First-principles data

GGA-PBEsol predicts that Cr substituting for Fe (site 2 of 2) in Fe6PtPd (P4/mmm) (1 in 24) (remark: doubtful) has a lattice parameter along the a axis of 5.187 Å, a lattice parameter c of 3.668 Å, a mean dopant-site bond length (CN = 12) of 2.574 Å and a relative change in mean atomic volume of -0.377 %.